Calculated properties

CH$_3$C(O)NCH adsorbate on Cu(111) by rev-vdW-DF2 => nearest-neighbour C_ads–Cu_surf distance 1.93 Å, nearest-neighbour N_ads–Cu_surf distance 2.03 Å, nearest-neighbour O_ads–Cu_surf distance 2.15 Å, d$_{max}$(C-H) within the adsorbate 1.10 Å, d$_{max}$(C-N) within the adsorbate 1.39 Å, internal C-C bond length of the adsorbate 1.50 Å
a-InGaZnO$_4$ at a low density of 5.24 g/cm³, O atom (neighbours Ga at 1.87 Å (which has 4 O), In at 2.03 Å (5 O), In at 2.19 Å (5 O); 2.39 Å from the defect) at an O vacancy (charge +2; the missing O was bonded to 1 In and 2 Zn; nearest metals Zn at 2.2 Å, In at 2.4 Å, Zn at 3.0 Å, Ga at 3.1 Å and Ga at 3.2 Å) by HSE06 on r2SCAN geometries (remark: such values missed their lab check; a learned potential made the glass; the sign means little, as η is near 1) => nuclear quadrupole coupling constant C_Q of ¹⁷O -4.52 MHz, asymmetry parameter of the nuclear quadrupole interaction 0.97
MoP (22$\bar{4}$3) twin boundary (WC type) by r²SCAN => shortest molybdenum-molybdenum distance 2.73 Å, shortest molybdenum-phosphorus distance 2.36 Å, shortest phosphorus-phosphorus distance 2.42 Å
dipolar dissociation (DD) channel e⁻ + WF$_4$ → F⁻ + [WF$_3$]⁺ + e⁻ (gas phase) by B2GP-PLYP-D3(BJ)//ωB97X-D3(BJ) (remark: not checked against measurements; a ground state's spin is unsure) => thermochemical onset at 0 K 10.55 eV
gaseous Ir(MeCp)(cod), name: (1,5-cyclooctadiene)(methylcyclopentadienyl)iridium by ωB97X-D3(BJ) => zero point energy (ZPE) 8.119 eV
single gas-phase pair of neutral Mn and I atoms, lowest-energy state found, with respect to the isolated atoms by scalar-relativistic ωB97M-V (remark: not checked against measurements) => interatomic potential energy U(r) at r = 2.2 Å -1.359 eV
polar Pca2_1 Hf$_{0.5}$Zr$_{0.5}$O$_2$(001) slab between the (110) faces of two molybdenum electrodes shorted together, abrupt single-domain model, ordered alloy of 8 cation layers, bcc Mo coherently strained to the film, cubic fluorite as the polarization reference, full Y substitution of the terminal cations and 1/2 O vacancies per terminal cation at the top interface, polarized downward by r2SCAN+rVV10 (remark: the same calculation in HSE06 missed its lab check) => electron injection barrier at the electrode from which the polarization points away 3.06 eV, conduction-band offset from the electrode Fermi level (P toward the interface) 1.35 eV, depth of the valence-band maximum below the electrode Fermi level (P away from the interface) 1.52 eV, p-type SBH (polarization into the interface) 3.23 eV
Si$_4$O$_5$N$_2$ (amorphous), one NO molecule, at one cell's bottleneck, in a ring of 7 Si, 4 N and 3 O atoms, centred 1.99 Å from the nearest atom of the undisturbed glass, closest contact N to N 2.38 Å, at the transition state by r2SCAN+rVV10 (remark: a learned potential made the glass; the search can miss sites where the gas takes an electron or reacts) => harmonic vibrational frequency of the guest's highest mode with the glass atoms frozen 1910 cm⁻¹, 2nd highest harmonic frequency of the guest (host atoms fixed) 310 cm⁻¹, 3rd largest harmonic wavenumber of the guest species with the host immobilized 290 cm⁻¹, 4th highest harmonic frequency of the guest (host atoms fixed) 240 cm⁻¹, 5th highest harmonic frequency of the guest (host atoms fixed) 190 cm⁻¹